Task: estimate the transition-state theory on PBEsol with r2SCAN+rVV10's prefactor result for an isolated W adatom at the B-type step (triangular microfacet) on Ir(111) (remark: the same calculation in r2SCAN+rVV10 missed its lab check on barriers; the adatom is metastable, as it's lower once it enters or rearranges the surface; the prefactor is assumed, and may be tenfold off).
Answer: step-down rate per path via exchange with a step-edge atom at 25 °C 1.1e+06 s⁻¹, step-down rate per path via exchange with a step-edge atom at 100 °C 2.2e+07 s⁻¹, step-down rate per path via exchange with a step-edge atom at 250 °C 6.6e+08 s⁻¹ and step-down rate per path via exchange with a step-edge atom at 400 °C 4.3e+09 s⁻¹

Q: What does transition-state theory with Eckart tunneling on PBE0-D3(BJ)//ωB97X-D3(BJ) give for In(C₂H₅)₂F + Zn(C₂H₅)₂ → In(C₂H₅)₃ + Zn(C₂H₅)F (gas-phase ligand exchange) (remark: not checked against measurements; part of the path wasn't followed, so the barrier may be higher; overstated, as the saddle lies below the reactants)?
A: The log10 k_HPL at 100 °C (k in cm³/molecule/s) is -11.3, the log10 k_HPL at 200 °C (k in cm³/molecule/s) is -11.4, the log10 k_HPL at 300 °C (k in cm³/molecule/s) is -12.0 and the log10 k_HPL at 400 °C (k in cm³/molecule/s) is -12.6.

Q: What does rev-vdW-DF2 give for an ordered monolayer of the thiol C18H38S (R-SH → RS* + ½ H2, R = octadecyl) on unfunctionalized RuAl(110) (3.99 molecules/nm², 1 per cell) (remark: not checked against measurements; r2SCAN+rVV10's magnetism here may be an artefact)?
A: The reaction energy per molecule relative to the uncoated surface and gas-phase molecules (negative = favorable) is -3.65 eV, the reaction energy per unit area relative to the uncoated surface and gas-phase molecules (negative = favorable) is -14.6 eV/nm² and the bare-surface work function Φ_0 is 4.97 eV.

Q: What does ωB97M-V/SMD//B3LYP-D4 give for aqueous-phase acid hydrolysis by H₃O⁺ of the Si–O linkage in titanium silicate modeled as the cluster Si(OH)₃-OTi(OH)₃ (3 additional explicit water molecules, 1 M etchant, associative mechanism) (remark: this method missed its lab check; the change with temperature is unreliable; the metal has fewer neighbors than in many solids, so may react far more easily than its film; the metal may hold too few waters; forms with a further bridge, which can be much lower, were left out)?
A: The Gibbs free energy barrier at 80 °C (largest rise from the reactants or any preceding minimum) is 58.6 kJ/mol, the lg(k/s⁻¹) per bond from Eyring theory at 80 °C and c(etchant) = 1 mol/L is 4.2, the Gibbs free energy barrier at 160 °C (largest rise from the reactants or any preceding minimum) is 78.5 kJ/mol and the lg(k/s⁻¹) per bond from Eyring theory at 160 °C and c(etchant) = 1 mol/L is 3.5.

Q: What does BEEF-vdW on rev-vdW-DF2 geometries give for an ordered monolayer of the thiol C11H24OS (R-SH → RS* + ½ H2, R = 11-hydroxyundecyl) on bare Pt(111) substrate (4.28 molecules/nm², 2 per cell) (remark: not checked against measurements)?
A: The reaction energy per molecule relative to the uncoated surface and gas-phase molecules (negative = favorable) is -1.88 eV and the bare-surface work function Φ_0 is 5.92 eV.

Q: What does hybrid DFT (HSE06) give for the vacancy-C pair (V_Si–C_Si) in 4H-SiC (hk configuration on Si sites, total magnetic moment 2 μ_B for q = -2 and 1 μ_B for q = -3) (remark: the spin is unsure; such values missed their lab check)?
A: The photoluminescence linewidth at 0 K for recombination of a valence-band hole with the defect in charge state -3 is 0.34 eV.

Task: estimate the hybrid DFT (HSE06) result for diffusion of In-site Sc via In vacancies in zinc blende InP (F4̄3m, cubic) (path: the lowest for long-range travel, charge -3).
Answer: migration barrier 1.65 eV

Task: estimate the harmonic transition-state theory on optB88-vdW//rev-vdW-DF2 result for CH₃OH* → CH₃O* + H* on Cp-precovered Ru(0001) (1.3 Cp/nm²) (1.59 nm² of surface per periodic cell) (remark: the same calculation in rev-vdW-DF2 missed its lab check on clean surfaces' barriers).
Answer: log10 of the rate constant of the forward reaction in s⁻¹ at 200 °C 8.0, log10 of the rate constant of the forward reaction in s⁻¹ at 300 °C 8.9, log10 of the rate constant of the forward reaction in s⁻¹ at 400 °C 9.5 and log10 of the backward rate constant in site⁻¹ s⁻¹ at 300 °C and unit coverages 3.1

Q: What does r2SCAN molecular dynamics give for one impact of a neutral 50 eV Ar atom on aminated monoclinic HfO2(001), with 3.8 bridging NH2 and 3.8 bridging OH per nm², after adding 3.8 HF per nm² (incident along the normal, on a line that passes 0.12 Å from F 0.3 Å above the top and 1.94 Å from Hf 0.8 Å below the top, slab at 0 K) (remark: not checked against measurements; one trajectory, not a mean)?
A: The number of bonds of the slab remaining broken among retained atoms, after relaxation is 3 and the number of bonds formed anew between the slab's remaining atoms, relaxed structure is 4.

Task: estimate the PBEsol ΔSCF on HSE06 geometries result for an O atom (bonded to 2 Si at 1.65 Å with an angle of 125°; 2.5 Å from the defect's centre; 1.4 Å into the Si0.75Ge0.25 from the interface) at interstitial H (charge 0; spin moment 1 μB; 0.6 Å into the amorphous SiO2 from the interface) in a stack of Si₀.₇₅Ge₀.₂₅(001)/SiO₂ heterostructure with the Si₀.₇₅Ge₀.₂₅ epitaxially strained to Si (remark: atoms' shifts narrowly missed their lab check; one small model of the interface; the alloy is an ordered stand-in; includes a wider rearrangement of the stack).
Answer: O 1s initial-state shift referenced to the same atom without the defect 0.42 eV and ΔE_B^final(O 1s), screening term only, vs. the same atom without the defect -0.13 eV

Task: estimate the rev-vdW-DF2 result for the CH₃CHI adsorbate on Rh(111) precovered with ethylcyclopentadienyl at an areal density of 1.9 nm⁻² (1.57 nm² of surface per periodic cell) (remark: this method missed its lab check on clean surfaces).
Answer: E_form (ref. CH₄(g), HI(g), H₂(g)) 0.95 eV

Q: What does ωB97M-V//r2SCAN+rVV10 give for the ligand transfer F* + AlCl(CH3)2 → CH3* + AlFCl(CH3), which hands CH3 to a top Zr atom (originally bonded to 5 F and 3 O; already with 2 CH3 in place of as many F) on fluorinated monoclinic ZrO2(-111), with 18.0 F per nm² (1.33 nm² cell) (remark: not checked against measurements; the starting surface has a lower form; the surface is metastable, as it has a lower form)?
A: The reactant adsorption energy before reaction (negative means binding) is -1.46 eV.

Task: estimate the optB88-vdW//rev-vdW-DF2 result for the reaction (CH3)2NNH2* → CH3N(CH2)NH2* + H* on Mo(110) precovered with 10.7 F per nm² (1.12 nm² cell) (remark: the same calculation in rev-vdW-DF2 missed its lab check on clean surfaces' barriers; the layer has a lower arrangement that the search missed; the barrier may be too high, as the path starts above the reactants' lowest state; the layer rearranges into a higher form than its reference, and a lower one may exist).
Answer: ΔE_a,app (covered − clean), with gas-phase reference states -0.01 eV

Task: estimate the DFT (r2SCAN) result for the O-Zr pair (Oᵢ–Zr_Si) in quartz (SiO₂) (P3₂21, trigonal) (μ_tot(q = 0) = 0 μB, μ_tot(q = -1) = 1 μB) (remark: a lower electronic state was found; such values missed their lab check).
Answer: ΔE_rel at q = 0, initial geometry q = -1 2.18 eV, S (q = 0, from the q = -1 geometry) 48, effective phonon frequency ħΩ for charge state 0 in the 0/-1 configuration coordinate diagram 41 meV and effective phonon frequency ħΩ for charge state -1 in the 0/-1 configuration coordinate diagram 47 meV

Task: estimate the r2SCAN+rVV10 result for an uncharged 180° domain wall in an NbOI2-type monolayer of NbOFCl (F above, Cl below) (started between two pairs of chains, two walls per 2 cells) (remark: not checked against measurements; the wall may be at a saddle, and functionals differ widely).
Answer: domain wall formation energy (< 0 when stripe domains are lower in energy) -0.65 meV/Å and peak polar displacement between the walls normalised to that of the uniformly polarised layer 1.05

Q: What does DFT (r2SCAN) give for an O atom (of a hydroxyl; neighbours Ga at 1.84 Å (which has 4 O), Zn at 2.00 Å (4 O); H at 0.973 Å; 0.97 Å from the defect) at interstitial H (charge +1; as a hydroxyl; nearest metals Ga at 2.5 Å, Zn at 2.6 Å, Ga at 3.2 Å, Zn at 3.3 Å and Ga at 3.3 Å) in amorphous Ga-Zn oxide (Ga:Zn = 2:1) (remark: not checked against measurements; a learned potential made the glass; includes a lasting rearrangement of the glass; without the cell's charged background, about 0.2 eV higher per unit of positive charge; with the core hole its sign may differ)?
A: The initial-state O 1s core-level shift (CLS) from the mean O binding energy in the defect-free film is 0.76 eV and the O 1s binding energy shift without final-state effects, relative to the same atom in the absence of the defect is 0.41 eV.